DFT results

gamma-lithium metaborate, temp. 600 K by r²SCAN → lattice thermal conductivity within one 100 nm grain (a) 11 W/(m K), lattice thermal conductivity within one 100 nm grain (b) 11 W/(m K), lattice thermal conductivity within one 100 nm grain (c) 12 W/(m K)
tetragonal Li₈N₂Te (I4₁md, #109), mobile holes (h⁺) by HSE06+SOC → highest power factor over relaxation time (300 K) 7.6 ×10¹⁰ W/(m K² s), highest power factor over relaxation time (600 K) 17 ×10¹⁰ W/(m K² s), highest power factor over relaxation time (900 K) 25 ×10¹⁰ W/(m K² s)
Ti2Sn3O10 (Cmm2), holes by r²SCAN+SOC → Seebeck coefficient at 600 K (doping 1e+18 per cm³) 646 μV/K, Seebeck coefficient at 600 K (doping 1e+19 per cm³) 448 μV/K, Seebeck coefficient at 600 K (doping 1e+20 per cm³) 253 μV/K, Seebeck coefficient at 600 K (doping 1e+21 per cm³) 93 μV/K
Ca2GeB2O7 (P-421m) by r²SCAN (remark: signs depend on the cell's orientation) → piezoelectric stress coefficient (e14) -0.06 C/m², piezoelectric stress coefficient (e36) -0.03 C/m²
Ba2MgSeO6 (Fm-3m) by r²SCAN → rms displacement along one axis at 0 K (Ba) 0.032 Å, rms displacement along one axis at 0 K (Mg) 0.055 Å, rms displacement along one axis at 0 K (Se) 0.031 Å, rms displacement along one axis at 0 K (O) 0.055 Å
triclinic BiScS₂ (P1, #1), temp. 300 K by r²SCAN+rVV10 → cubic forces at classical thermal displacements percent of harmonic 20, four phonon percent of heat carrying phonons scattering 22, tunnelling percent of conductivity 11
monoclinic palladium(II) diphosphate (C2/c, #15), electron carriers by HSE06+SOC → Seebeck coefficient at 900 K (doping 1e+18 per cm³) -768 μV/K, Seebeck coefficient at 900 K (doping 1e+19 per cm³) -570 μV/K, Seebeck coefficient at 900 K (doping 1e+20 per cm³) -373 μV/K, Seebeck coefficient at 900 K (doping 1e+21 per cm³) -183 μV/K
wurtzite boron monophosphide, electron carriers by r²SCAN+SOC → Seebeck coefficient at 900 K (doping 1e+18 per cm³) -640 μV/K, Seebeck coefficient at 900 K (doping 1e+19 per cm³) -445 μV/K, Seebeck coefficient at 900 K (doping 1e+20 per cm³) -264 μV/K, Seebeck coefficient at 900 K (doping 1e+21 per cm³) -123 μV/K
monoclinic SbO(PO₄) (C2/c, #15) by r²SCAN → electronic permittivity 3.03, ionic permittivity 4.08, refractive index 1.74, birefringence 0.056, reflectance below the gap 0.073, electronic polarisability 8.41 Å³ per formula unit
BiIn3S4 (Cc) by r²SCAN+rVV10 and r²SCAN → elastic constant (C11) 74.6 GPa, elastic constant (C12) 28.8 GPa, elastic constant (C13) 28.3 GPa, elastic constant (C22) 61.9 GPa, elastic constant (C23) 24.1 GPa, elastic constant (C33) 50.9 GPa
chalcopyrite Ga₂AsP by r²SCAN → Frohlich binding (hole) 8 meV, Frohlich binding (electron) 4 meV
tetragonal CuGa₅S₈ (P4̄2m, #111), electron carriers by r²SCAN+SOC → highest power factor over relaxation time (with a coefficient of at least 100 microvolt per K, 300 K) 2.0 ×10¹⁰ W/(m K² s), highest power factor over relaxation time (with a coefficient of at least 100 microvolt per K, 600 K) 15 ×10¹⁰ W/(m K² s), highest power factor over relaxation time (with a coefficient of at least 100 microvolt per K, 900 K) 33 ×10¹⁰ W/(m K² s)